Within HSE06 hybrid DFT, a neutral Pd-on-In antisite defect (site 3 of 3) in PdIn₆ (P4/mmm) (supercell of 28 atoms, under palladium-rich conditions) (remark: doubtful: it includes the strain energy of another functional's geometry) is found to have an E_f of -1.10 eV.

Within PET-OMAD-S (machine-learned potential), neutral interstitial N in Zr₅Sb₃P (P6₃/mcm) (36-atom cell, μ_i = μ_i(pure element)) is found to have an E_f of 0.23 eV.